- Fe₃Co₂O₅ (R-3m), -1% uniaxial deformation along [0001]: PBEsol largest single-site spin moment (m_max) 3.485 μB
- FePt₃Pd₂ (Pmmm): PBEsol largest single-site spin moment (m_max) 3.136 μB
- CrSBr, sheet, εyy = +2.4%, other strain components zero, y in-plane and ⊥ shortest lattice vector: PBE largest single-site spin moment (m_max) 2.935 μB, strain energy Es 4.636 meV/atom, uniaxial stress (tension positive) 2.217 N/m
- CrCl2 (Pnn2): PBEsol largest single-site spin moment (m_max) 3.305 μB [experiment: CrCl2 (distorted rutile, Pnnm): ordered moment 3.86 μB (for Cr)]